Computed values

When the initial uptake of bis(cyclopentadienyl)ruthenium after the inhibitor bis(dimethylamino)dimethylsilane (100 Pa; a layer with a one-molecule gap in each cell wherever it stays) on clean TiN(100) vs. a-SiO$_{2}$ with 4.1 OH/nm² (precursor partial pressure 10 Pa) is calculated with transition-state theory on optB88-vdW//r²SCAN+rVV10 (no better than guessing on published processes) (remark: r2SCAN+rVV10 missed its lab check on sticking probabilities; first steps on ideal surfaces, not a film's selectivity; one patch of a glass that a learned potential made; the slab has a lower form; this approach missed its lab check on selectivity; uptake on SiO2 may be too high; uptake on TiN(100) is rough), the base-10 logarithm of the TiN(100)-to-SiO$_{2}$ uptake rate ratio at 150 °C is 16.1 and the base-10 logarithm of the TiN(100)-to-SiO$_{2}$ uptake rate ratio at 250 °C is 13.2.